Computed values

Within ωB97X-D3(BJ), the exchange reaction ScCl3(g) + Zn(C2H5)2(g) → Sc(C2H5)Cl2(g) + Zn(C2H5)Cl(g) is found to have an interatomic distance R(Sc-C) of the newly created bond in the first product of 2.11 Å, a Mayer bond order of the new Sc-C bond in the first product of 1.00, a q_Sc (Hirshfeld, product 1) of 0.61 e, a Zn-Cl bond length in the second product (bond formed by the reaction) of 2.11 Å, a Mayer bond order of the new Zn-Cl bond in the second product of 1.02 and a Hirshfeld charge at the Zn center of the second product of 0.50 e.

Within PBE0-D3(BJ), gaseous Sc(tBu)3 is found to have a r(Sc-C) between the central atom and the ligand of 2.167 Å, a q(Sc) of the central atom, IAO of 1.16 e and a central-atom Sc charge from Bader charge analysis of 1.76 e.